Calculations on C2Si in Imm2, orthorhombic with r2SCAN meta-GGA yield a density of 3.293 g/cm³, a mean distance to the nearest neighbour of 1.688 Å, a lattice constant a of 2.901 Å, a lattice constant b of 8.724 Å, a lattice constant c of 4.152 Å and a mean distance from the C site to its 4 nearest neighbours of 1.753 Å.
With DFT (PBEsol), we obtain for a nanosheet of HfTiS4 a hole mass (harmonic mean over directions) of 0.187 m_e.
With PBE+D3(BJ), we obtain for TaMoSe4 in Cm a lattice constant a of 12.55 Å, a lattice constant b of 3.358 Å, a lattice constant c of 5.830 Å, a density of 8.107 g/cm³, a mean distance to the nearest neighbour of 2.552 Å and a β of the conventional cell of 98.88 °.
Calculations on TiSi in Cmmm with DFT (PBE) yield a volume of 14.6 Å³/atom.